We ran DFT (r2SCAN) on orthorhombic ScHf5Zr2 (Fmm2, no. 42) and found that its Zr quadrupolar coupling magnitude is 23.4 MHz and its highest Zr NQR frequency is 7.03 MHz.
We ran r2SCAN+U on ZnFe2(AsO4)2(OH)2 (P21/c) and found that its magnetic moment per atom is 0.00 μ_B/atom.
We ran DFT (r2SCAN) on Ba2SrPd9 (R-3m) and found that its C11 is 136 GPa, its C12 is 79.6 GPa, its C13 is 70.6 GPa, its C33 is 147 GPa, its C44 is 33.1 GPa and its C14 is 7.3 GPa.
When tetragonal CaCoRhB2 (I-4m2, no. 119) is calculated with DFT (r2SCAN), the optical reflectivity R at 450 nm is 32 %, the optical reflectivity R at 550 nm is 39 %, the optical reflectivity R at 633 nm is 45 % and the optical reflectivity R at 650 nm is 45 %.